Simulation summary

Formula & Space group & System & expt. & Theory & Remark & Result \\
\hline
amorphous In-Ga-Zn oxide (In:Ga:Zn = 3:1:2) & - & O atom (bonded to 3 In and 2 Zn; to 3 In and 1 Zn without the defect; 2.85 Å from the defect) at an O vacancy holding one H (charge -1; as H on metal; the missing O was bonded to 3 In and 1 Zn; nearest metals Zn at 1.7 Å, In at 2.1 Å, In at 2.4 Å, In at 2.5 Å and In at 3.5 Å) & - & DFT (r2SCAN) & such values missed their lab check; a learned potential made the glass; it may ionize in a larger cell; metals trap two of the electrons, and in HSE06 such forms are almost never as stable as charge +1 & electric quadrupole coupling constant C_Q of the O-17 nucleus -1.51 MHz; electric field gradient asymmetry parameter 0.60 \\
tetragonal Mo5Si3 & I4/mcm & - & a = 9.643, c = 4.91 Å (D8m) & DFT (r2SCAN) & - & a 9.6412 Å; lattice parameter c 4.8938 Å \\
gas-phase reaction CH3C(O)OH + Si(O)(OSiH3)3 → CH2C(O)OH + Si(OH)(OSiH3)3 & - & second reactant: a molecular model of a non-bridging oxygen, which is an Si-O radical; surface modeled: silica & - & ωB97X-D3(BJ) & - & d(C-H) for the reacting bond of reactant 1 1.10 Å; Mayer bond order in reactant 1 of the C–H bond involved in the reaction 0.95; q(C) at the reaction center of reactant 1 (Hirshfeld) -0.11 e \\
a-InGaZnO (In:Ga:Zn = 3:1:1) & - & O atom (bonded to 1 In, 1 Ga and 1 Zn at 1.83 to 2.10 Å), quenched sample no. 1, free of defects & - & LAK on r2SCAN geometries & such values missed their lab check; a learned potential made the glass & electric quadrupole coupling constant C_Q of the O-17 nucleus 4.10 MHz \\
CoSi2 & - & open step edge parallel to [11-2] between (111) terraces, fluorite structure, unreconstructed, terraces terminated by a complete Si-Co-Si trilayer, single-layer step, from vicinal (153) with terrace width 5.6 Å, third most stable edge termination in PBEsol at mid-range chemical potentials, lowest-coordinated atom 4-fold Co, Si deficit of 1 per period relative to bulk plus terraces, for the 4-fold coordinated Co atom (2.76 Å cutoff) & - & DFT-PBEsol & - & displacement Δz from the ideal bulk site along the outward normal of the vicinal surface -0.12 Å; mean bond strain with respect to the bulk crystal -3.0 %; centroid of the occupied d-projected DOS with respect to E_F -1.59 eV \\
gas-phase dissociative electron attachment e⁻ + Rh(iPr-amd)(CO)2 → Rh(CO)2 + iPr-amd⁻ & - & iPr-amd: N,N'-diisopropylacetamidinato & - & r2SCAN-D4//ωB97X-D3(BJ) & not checked against measurements & thermodynamic threshold (T = 0 K) 2.18 eV \\
alpha-Al2O3 & - & carbon on the aluminum site, charge +3, spin 1, about C1 symmetry, nucleus: Al with 6 O at 1.83 to 1.99 Å, 1.85 Å from the atom with the most spin & - & r2SCAN on HSE06 geometries & the sign means little, as η is near 1 & ²⁷Al C_Q -2.73 MHz \\
Cu & Fm-3m & randomly placed interstitial H atoms, 12.0 per 100 lattice sites & - & r2SCAN on PBEsol geometries & - & approximate percentage of the projected density of states at E_F on Cu atoms 99 %; approximate percentage of the projected density of states at E_F on H atoms 1 % \\
Al/Ir-terminated IrAl(110) with adsorbed CCHCHCHC & - & - & - & rev-vdW-DF2 & - & nearest-neighbour C_ads–Ir_surf distance 2.02 Å; nearest-neighbour C_ads–Al_surf distance 2.27 Å; longest intra-adsorbate C-C bond length 1.41 Å; longest intra-adsorbate C-H bond length 1.10 Å \\
a free-standing (101) film of 3 cation layers cut from anatase (I41/amd) TiO2 & - & bare & - & one-shot HSE06 on r2SCAN+rVV10 orbitals and geometries & not checked against measurements; one-shot gaps come out too wide in this compound; the k-mesh can miss a band edge & electron affinity χ (two-surface average) 4.05 eV; theoretical energy band gap (counting any surface states) 4.45 eV \\
gaseous BH2N(CH3)2 & - & - & - & PBE0-D3(BJ) & - & magnitude of the electric dipole moment, μ 1.97 D; HOMO level -7.44 eV; theoretical H-L gap 7.25 eV; ZPE 275.4 kJ/mol; S⦵ at 298 K 289 J/(mol K) \\
second transition state for cleavage of the Si–Ge bond in the SiGe cluster model SiH(OH)2-GeH3 by OH⁻ in water & - & 3 further explicit waters, etchant at 1 mol/L, associative path; at this point: Si-Ge breaks & - & ωB97M-V/SMD//B3LYP-D4 & - & Wiberg bond index (WBI) for the Si-Ge bond to the departing group 0.37; intrinsic atomic orbital (IAO) charge on the Si center 1.53 e; IAO partial charge of the leaving germanium atom -0.27 e \\